formula  symmetry  system  method  remark  log10 of the equilibrium concentration per lattice site at 400 °C (stoichiometric crystal)  log10 of the equilibrium concentration per lattice site at 400 °C (0.2 at.% excess Lu)  log10 of the equilibrium concentration per lattice site at 400 °C (0.2 at.% excess Si)
lutetium monosilicide  Cmcm, No. 63  Lu_Si–Si_i complex, lowest-energy configuration found  r2SCAN + dilute-defect thermodynamics with r2SCAN vibrations  not checked against measurements  -46.4  -33.7  -54.9